surface reaction AlH(CH3)2Cl_ads → AlH(CH3)2_ads + Cl_ads on IrAl(110), Al/Ir termination by rev-vdW-DF2 => stretched Al-Cl bond length in the TS geometry (bond breaking) 2.97 Å, imaginary frequency of the transition state (magnitude, rigid slab) 60 cm⁻¹, Q_ads^TS (Bader, net) 0.21 e, zero-point energy correction to the forward activation energy -0.02 eV
Al(N(CH3)2)3Cl* → Al(N(CH3)2)3* + Cl* on the Al-terminated θ-CuAl2(001) surface by rev-vdW-DF2 => stretched Al-Cl bond length in the TS geometry (bond breaking) 2.38 Å, imaginary frequency of the transition state (magnitude, rigid slab) 54 cm⁻¹, Q_ads^TS (Bader, net) -1.14 e, zero-point energy correction to the forward activation energy -0.07 eV
AlCl2F* dissociation to AlClF* + Cl* on the RhAl(110) surface exposing both Al and Rh by rev-vdW-DF2 (remark: the saddle has no imaginary mode on a rigid slab) => stretched Al-Cl bond length in the TS geometry (bond breaking) 3.02 Å, Q_ads^TS (Bader, net) -0.13 e, zero-point energy correction to the forward activation energy -0.02 eV
Al(CH3)2Cl2_ads → Al(CH3)2Cl_ads + Cl_ads on aluminum-terminated RuAl(100) by rev-vdW-DF2 => stretched Al-Cl bond length in the TS geometry (bond breaking) 3.49 Å, imaginary frequency of the transition state (magnitude, rigid slab) 31 cm⁻¹, Q_ads^TS (Bader, net) -1.19 e, zero-point energy correction to the forward activation energy -0.01 eV